At the r2SCAN ΔSCF on HSE06 geometries level, an O atom (bonded to 2 Si at 1.59 to 1.60 Å with an angle of 164°; 6.0 Å into the amorphous SiO2 from the interface) in a stack of SiO2 film on the Si(111) substrate (remark: atoms' shifts narrowly missed their lab check; one small model of the interface) shows an O 1s core-level shift with respect to the mean binding energy in the a-SiO2 interior of 0.03 eV.
At the r2SCAN ΔSCF on HSE06 geometries level, an O atom (bonded to 2 Si at 1.65 to 1.67 Å with an angle of 140°; 2.4 Å from the defect's centre; 2.7 Å into the amorphous SiO2 from the interface) at an O vacancy (charge 0; 4.0 Å into the amorphous SiO2 from the interface) in a stack of SiO2/Si3N4 interface (remark: atoms' shifts narrowly missed their lab check; one small model of the interface) shows an O 1s core-level shift relative to the same atom in the defect-free structure of -0.26 eV.
At the r2SCAN ΔSCF level, an O atom (of a hydroxyl; neighbours Zn at 2.02 Å (which has 4 O), Zn at 2.05 Å (5 O); H at 0.971 Å; 0.97 Å from the defect) at an O vacancy holding two H (charge +2; as one H on metal and a hydroxyl; the missing O was bonded to 1 Ga and 3 Zn; nearest metals Ga at 1.9 Å, Zn at 1.9 Å, Zn at 2.1 Å, Zn at 2.8 Å and Zn at 3.3 Å) in amorphous Ga-Zn oxide (Ga:Zn = 1:2) (remark: a learned potential made the glass; without the cell's charged background, about 0.2 eV higher per unit of positive charge) shows a ΔBE(O 1s) relative to the O mean in the defect-free film of 0.80 eV.
According to PBEsol ΔSCF on HSE06 geometries, an O atom (bonded to 1 Si at 1.61 Å and 1 Sb at 1.96 Å with an angle of 151°; bonded to the added Sb; 0.1 Å into the amorphous SiO2 from the Si0.75Ge0.25/SiO2 interface at the channel's lower face) at a Si dangling bond (backed by two Ge and one O) with Sb in place of the Si (charge 0; at the Si0.75Ge0.25/SiO2 interface at the channel's lower face) in a stack of HfO2/SiO2 on strained Si0.75Ge0.25(001) lattice-matched in plane to Si (remark: atoms' shifts narrowly missed their lab check; one small model of the interface; the alloy is an ordered stand-in) has an O 1s core-level shift relative to the same atom in the defect-free structure of -0.80 eV, an O 1s core-level shift in the initial-state approximation, with respect to the same atom in the absence of the defect of -0.36 eV and a final-state (screening) contribution to the O 1s binding energy shift relative to the same atom in the defect-free structure of -0.44 eV.
According to r2SCAN ΔSCF on HSE06 geometries, an O atom (bonded to 2 Al at 1.82 to 1.90 Å and 2 Ga at 2.15 to 2.22 Å; 1.2 Å into the amorphous Al2O3 from the interface) in a stack of amorphous-Al2O3/β-Ga2O3(-201) stack (remark: atoms' shifts narrowly missed their lab check; one small model of the interface; the glass has partly ordered; includes this model's interface dipole) has an O 1s binding energy shift with respect to the average peak position within the β-Ga2O3 of 0.31 eV.
At the HSE06 ΔSCF on r2SCAN geometries level, O on F's site next to a vacancy of F in CaF2 (Fm-3m) (charge 0, atom: O with 4 Ca at 2.21 to 2.29 Å and 4 F at 2.85 Å, part of the defect) (remark: such values missed their lab check) shows a ΔEB(O 1s) relative to O_F (q = -1) of 0.70 eV.
According to HSE06 ΔSCF, an O atom (bonded to 1 C at 1.45 Å and 1 Si at 1.68 Å with an angle of 120°; 4.1 Å from the defect's centre; 0.5 Å into the amorphous SiO2 from the interface at the C face (000-1) of 4H-SiC) at an O vacancy (charge -1; spin moment 1 μB; 1.7 Å into the amorphous SiO2 from the interface at the C face (000-1) of 4H-SiC) in a stack of SiO2/4H-SiC structure with polar interfaces (remark: atoms' shifts narrowly missed their lab check; one small model of the interface; the mean of any spin-split line) has an O 1s CLS vs. mean BE inside defect-free a-SiO2 of -0.85 eV.
At the r2SCAN ΔSCF on r2SCAN+rVV10 geometries level, an O atom (in C5MoO5; bonded to C, and to 2 W of the surface) of the adsorbed product of the step Mo(CO)6 → Mo(CO)5* + CO* on bare W(110) surface (adsorbate coverage of 0.88 per nm²) (remark: not checked against measurements; the product may have lower forms) shows an O 1s XPS chemical shift (work function of the adsorbate-free surface added) from O bound to C in gas-phase molybdenum hexacarbonyl of -3.47 eV, an initial-state part of the O 1s shift (relative to O bonded to C in gaseous hexacarbonylmolybdenum, after adding the adsorbate-free surface's work function) of -0.45 eV and a final-state (screening) part of the O 1s shift (relative to O bonded to C in gaseous hexacarbonylmolybdenum, after adding the adsorbate-free surface's work function) of -3.02 eV.
At the r2SCAN ΔSCF level, an O atom (bonded to 4 Hf at 2.10 to 2.35 Å; 3.9 Å into the monoclinic HfO2(010) from the electrode's outer plane) in a stack of monoclinic HfO2(010) between W(110) electrodes (remark: atoms' shifts narrowly missed their lab check; one small model of the interface; the shift's zero is unsure by a few tenths of an eV) shows a core-level shift (CLS) of O 1s from its mean binding energy in (010)-oriented monoclinic HfO2 between 3 and 5.5 Å from the metal of 0.26 eV.
At the r2SCAN ΔSCF on HSE06 geometries level, an O atom (bonded to 3 Al at 1.75 to 1.83 Å; 2.4 Å from the defect's centre; 1.3 Å into the amorphous Al2O3 from the interface at the N face (000-1) of Al0.25Ga0.75N) at an O vacancy (charge 0; 2.9 Å into the amorphous Al2O3 from the interface at the N face (000-1) of Al0.25Ga0.75N) in a stack of Al2O3-on-Al0.25Ga0.75N heterostructure with (0001) substrate orientation (remark: atoms' shifts narrowly missed their lab check; one small model of the interface; the glass has partly ordered) shows an O 1s core-level shift relative to the same atom in the defect-free structure of -0.11 eV.
According to r2SCAN ΔSCF, an O atom (neighbours Zn at 1.92 Å (which has 4 O), Zn at 2.00 Å (5 O), In at 2.02 Å (4 O); 2.41 Å from the defect) at an O vacancy holding one H (charge -1; as H on metal; the missing O was bonded to 1 Ga and 2 Zn; nearest metals Ga at 1.5 Å, Zn at 1.7 Å, Zn at 1.8 Å, Zn at 2.7 Å and Ga at 3.3 Å) in amorphous In-Ga-Zn-O (In:Ga:Zn = 1:3:6) (remark: not checked against measurements; a learned potential made the glass; metals trap two of the electrons, and in HSE06 such forms are almost never as stable as charge +1; without the cell's charged background, about 0.2 eV higher per unit of positive charge) has a ΔBE(O 1s) relative to the O mean in the defect-free film of -0.67 eV.
At the r2SCAN ΔSCF level, an O atom (neighbours Ga at 1.84 Å (which has 4 O), Zn at 1.94 Å (4 O), In at 2.12 Å (5 O)) in amorphous InGaZnO4 of low density (4.75 g/cm³) (defect-free, quenched sample 8) (remark: not checked against measurements; a learned potential made the glass) shows a ΔBE(O 1s) relative to the O mean in the defect-free film of -0.20 eV.